DFT results

LAK on r²SCAN geometries gives an O atom (bonded to 2 In and 2 Zn; 3.36 Å from the defect) at an O vacancy (charge 0; the missing O was bonded to 4 Zn; nearest metals Zn at 1.5 Å, Zn at 1.6 Å, Zn at 1.7 Å, Zn at 2.9 Å and Zn at 3.2 Å) in amorphous mixed oxide of indium, gallium and zinc in the atomic proportions 5:1:6 (remark: such values missed their lab check; a learned potential made the glass) a ¹⁷O quadrupolar coupling constant C_Q of 4.97 MHz.